First-principles data

Within r²SCAN+rVV10, tetragonal (P42/nmc) ZrO2 (clamped to the polar phase's (001) plane at -1% biaxial strain, in its own lowest orientation) is found to have an average Bader charge per Zr atom of 2.70 e and an average Bader charge per O atom of -1.35 e.